Computed values

CaNb2S6 (C2/m, no. 12), -3% uniaxial strain along [100] by GGA-PBEsol => strain energy per atom 2.742 meV atom⁻¹, tension-positive uniaxial stress -1.160 GPa